First-principles data

| Crystal | Symmetry | System | Functional | Average nearest-neighbor outward relaxation at the defect site [Å] | Maximum displacement of a host atom from its unrelaxed position [Å] |
|---|---|---|---|---|---|
| ScSi2NbO8 | I-4 | neutral Nb vacancy, 48-atom cell | r2SCAN | 0.239 | 0.529 |
| FeCo2 | R3m | neutral Fe vacancy (6-fold site), 24-atom cell | PBEsol | -0.554 | 0.748 |
| Na₄FeO₃ | Cc | Vac_{Na}⁰ center (site 4 of 4), cell size N_atoms = 32 | PBEsol | 0.400 | 0.749 |
| W2CrTeO12 | P1 | neutral O vacancy (site 10 of 12), 32-atom cell | HSE06 | -0.023 | 0.392 |
| Ca₂RhAl₃ | P6₃/mmc | Vac_{Ca}⁰ center, cell size N_atoms = 36 | r2SCAN | -0.025 | 0.202 |
| CrAlF6 | P-31c | neutral Cr vacancy, 48-atom cell | r2SCAN | 0.189 | 0.240 |
| Ca4PtBiO | I4mm | neutral Ca-on-Bi antisite, 35-atom cell | r2SCAN | 0.311 | 0.519 |
| YFeSi | P4/nmm | Vac_{Y}⁰ center, cell size N_atoms = 24 | r2SCAN | -0.008 | 0.089 |
| Ti₆N | P-31m | Vac_{N}⁰ center, cell size N_atoms = 28 | r2SCAN | 0.022 | 0.026 |
| CoAl3 | P63/mmc | neutral Al-on-Co antisite, 32-atom cell | r2SCAN | 0.060 | 0.097 |
| Au₉CuIn₂ | P4/mmm | In_{Au}⁰ center (site 4 of 4), cell size N_atoms = 24 | r2SCAN | 0.030 | 0.134 |
| UWB₄ | Cmmm | Vac_{U}⁰ center, cell size N_atoms = 24 | PBEsol | -0.004 | 0.063 |
| In7PAs4Sb2 | R3m | neutral In vacancy (site 7 of 7), 42-atom cell | r2SCAN | 0.024 | 0.388 |
| Tl2CO3 | C2/m | neutral O vacancy (site 2 of 2), 36-atom cell | r2SCAN | -0.412 | 1.919 |
| GaAl₅As₃Sb₃ | Cm | Ga_{Al}⁰ center (site 2 of 5), cell size N_atoms = 24 | r2SCAN | -0.010 | 0.019 |
| LaNi₄Au | P-6m2 | Vac_{Ni}⁰ center (6-fold site), cell size N_atoms = 36 | PBEsol | -0.001 | 0.134 |
| FrHO | Cmc2₁ | Vac_{O}⁰ center, cell size N_atoms = 36 | PBEsol | -1.141 | 1.141 |
| InRhF₆ | C2/m | Vac_{F}⁰ center (site 1 of 2), cell size N_atoms = 32 | r2SCAN+D3(BJ) | -0.010 | 0.132 |
| HfZrSe3Te | P-3m1 | neutral Se vacancy (site 1 of 3), 36-atom cell | r2SCAN+D3(BJ) | 0.356 | 0.379 |
| Ta4WTe10 | Cm | neutral Te vacancy (site 2 of 10), 45-atom cell | r2SCAN+rVV10 | 0.547 | 1.736 |
| HfZr₄TiN₆ | P3m1 | Vac_{Zr}⁰ center (site 2 of 4), cell size N_atoms = 36 | r2SCAN | 0.088 | 0.093 |
| YHfGe | P4/nmm | Vac_{Y}⁰ center, cell size N_atoms = 24 | r2SCAN | 0.099 | 0.194 |
| Ga8PAs6Sb | Pm | neutral Ga vacancy (site 3 of 8), 32-atom cell | r2SCAN | -0.126 | 0.166 |
| KHO | P2₁/c | Vac_{O}⁰ center, cell size N_atoms = 24 | HSE06 | -0.952 | 0.958 |
| Fe₃Co₂Pt₂Ni₅ | Pmm2 | Co_{Pt}⁰ center (next to 4 Co, 4 Fe, 2 Ni and 2 Pt), cell size N_atoms = 48 | r2SCAN | -0.056 | 0.099 |
| BaZnIn | C2/m | Vac_{Ba}⁰ center, cell size N_atoms = 24 | r2SCAN | -0.083 | 0.414 |
| Ba8Sb4OH2 | I4/mmm | neutral H vacancy, 30-atom cell | r2SCAN | 0.026 | 0.417 |
| RuPt₂Ni₂Al₅ | P4mm | Vac_{Pt}⁰ center (next to 8 Al, 1 Ni, 4 Pt and 1 Ru), cell size N_atoms = 40 | r2SCAN | -0.034 | 0.079 |
| Ca₃YHf₂As₆ | C2/m | Vac_{Hf}⁰ center, cell size N_atoms = 36 | r2SCAN | 0.046 | 0.118 |
| Ge₈SiC | Imm2 | Vac_{C}⁰ center, cell size N_atoms = 50 | r2SCAN | 0.149 | 0.281 |
| NbMoN2 | Pmma | neutral Nb vacancy, 32-atom cell | r2SCAN | 0.030 | 0.140 |
| MgCd₅Se₂Te₄ | P3m1 | Vac_{Se}⁰ center (site 2 of 2), cell size N_atoms = 36 | r2SCAN | -0.262 | 0.807 |